DFT results

A (100)-oriented surface of YPd$_2$Ga (Pnma, No. 62) (3.6 Å thin film) was studied in r2SCAN+D3(BJ)-ATM, where its γ$_{surf}$ equals 1.57 J m⁻².

Within MACE-MPA-0 (machine-learned potential), a (001)-oriented surface of SrLaCo (Cmcm, No. 63) (9.8 Å thin film) is found to have a γ$_{surf}$ of 0.44 J m⁻².

Within r²SCAN, a (100)-oriented surface of AlBAs$_2$ (P-4m2, No. 115) (9.1 Å thin film) is found to have a γ$_{surf}$ of 0.88 J m⁻².

A (10-10)-oriented surface of Mg$_3$Y$_3$AgZn$_2$ (P-62m, No. 189) (19.4 Å thin film) was studied in r²SCAN, where its γ$_{surf}$ equals 1.33 J m⁻².